DFT results

Formula & Case & Method & Remark & Core-level Rh 3d5/2 binding energy (from the Fermi level, calibrated to one measured line) [eV] & Core-level Rh 3d5/2 binding-energy shift (relative to the substrate's own line) [eV] \\
\hline
clean Rh(111) surface & surface Rh atom (bonded to 9 Rh, and to Mo of the adsorbate; level with the adsorbate-free surface's top heavy atom) beside intact adsorbed MoOCl4, coverage 1.01 × 10¹⁴ cm⁻² & PBEsol ΔSCF on r2SCAN+rVV10 geometries & its lab check passed, but had no case like this; at best metastable, as a reacted form is lower & 306.60 & -0.62 \\